First-principles data

CdMn2I6 (space group C2/m) | HSE06 | calculated minimum vertical gap between the valence and conduction bands: 3.30 eV | calculated Eg (with SOC): 3.11 eV
NaCuS2 (space group Pnnm) | r²SCAN | volume per atom: 19.7 Å³ per atom
CsLa2CuS4 (space group Cmcm) | r2SCAN+rVV10 | centre of gravity of the occupied Cu 3d states with respect to the top of the valence band: -1.55 eV | sulfur 3p occupation number per atom: 4.9 | centre of gravity of the occupied S 3p states with respect to the top of the valence band: -2.55 eV
CeMgPN (space group R-3m) | r²SCAN | ΔE_hull: 55 meV/atom | cohesion energy: 4.79 eV atom⁻¹ | density: 4.70 g/cm³